crystal  case  functional  remark  energy above the polar orthorhombic phase (Pca2_1) [meV per formula unit]
antipolar orthorhombic (Pbca) HfO2 with In on 6.25% of the cation sites and Nb on 6.25% of the cation sites  stress-free, one quasi-random Hf28In2Nb2O64 cell  HSE06 on r²SCAN+rVV10 geometries  not checked against measurements  -9.3
tetragonal (P42/nmc) ZrO2 with Sn on 18.8% of the cation sites  stress-free, one quasi-random Zr26Sn6O64 cell  LDA  the same calculation in r2SCAN+rVV10 missed its lab check  11.2
non-polar orthorhombic (Pbcn) HfO2 with Gd on 6.25% of the cation sites, Ti on 3.12% of the cation sites and compensating vacancies on 1.56% of the O sites  stress-free, one quasi-random Hf29Gd2TiO63 cell  r²SCAN+rVV10  not checked against measurements  81.4
Al-doped Pbcn HfO2 (6.25 cat.% Al) with compensating O vacancies on 1.56% of O sites  zero stress, one Hf30Al2O63 special quasirandom structure (SQS)  GGA-PBEsol  not checked against measurements  51.7
6.25 cat.% La + 6.25 cat.% Y co-doped tetragonal HfO2 (P42/nmc) with compensating O vacancies on 3.12% of O sites  zero stress, one Hf28La2Y2O62 special quasirandom structure (SQS)  r²SCAN  the same calculation in r2SCAN+rVV10 missed its lab check; the tetragonal cell is distorted, and is tetragonal only on average  2.2
antipolar orthorhombic (Pbca) ZrO2 with Sn on 6.25% of the cation sites and uncompensated vacancies on 1.56% of the O sites  stress-free, one quasi-random Zr30Sn2O63 cell  HSE06 on r²SCAN+rVV10 geometries  not checked against measurements  0.2
gadolinium and gallium co-doped monoclinic ZrO2 (P21/c) on 6.25% and 6.25% of cation sites respectively, with 3.12% of O sites vacant for charge compensation  zero stress, one Zr28Gd2Ga2O62 special quasirandom structure (SQS)  GGA-PBEsol  not checked against measurements  -32.1
antipolar orthorhombic (Pbca) Hf0.5Zr0.5O2 doped with 3.12 cat.% Ti  zero stress, one Zr16Hf15TiO64 special quasirandom structure (SQS)  GGA-PBEsol  not checked against measurements  -13.0
gallium-doped ZrO2, antipolar orthorhombic phase (Pbca), 12.5% of cation sites doped, 3.12% of oxygen sites vacant as compensation  zero stress, one Zr28Ga4O62 special quasirandom structure (SQS)  r²SCAN+rVV10  not checked against measurements; the polar phase is strongly distorted  25.2
HfO2 in the centrosymmetric orthorhombic Pbcn structure with yttrium and scandium substituting for 3.12% and 3.12% of the cations, respectively, and charge-balancing vacancies at 1.56% of the oxygen positions  zero stress, one Hf30YScO63 special quasirandom structure (SQS)  r²SCAN+rVV10  not checked against measurements  83.9
dysprosium-doped HfO2, antipolar orthorhombic phase (Pbca), 6.25% of cation sites doped, 1.56% of oxygen sites vacant as compensation  zero stress, one Hf30Dy2O63 special quasirandom structure (SQS)  HSE06 on r²SCAN+rVV10 geometries  not checked against measurements  -9.8
yttrium and scandium co-doped monoclinic HfO2 (P21/c) on 6.25% and 6.25% of cation sites respectively, with 3.12% of O sites vacant for charge compensation  zero stress, one Hf28Y2Sc2O62 special quasirandom structure (SQS)  HSE06 on r²SCAN+rVV10 geometries  not checked against measurements  -61.6